1. ZrMoSi in Pnma, (210) surface: DFT (r2SCAN) Ead (intact NH₃, r2SCAN) -1.18 eV
2. beta′-MoO₃ in P2₁/c, (001) surface plane: DFT (r2SCAN) (remark: may be polar) surface energy per unit area 1.8 J m⁻²
3. Ag₂SnCl₆ in R-3: hybrid DFT (HSE06) calculated lowest direct bandgap 3.30 eV
4. TiW7 in Im-3m: DFT (r2SCAN) heat of formation -0.1 eV per atom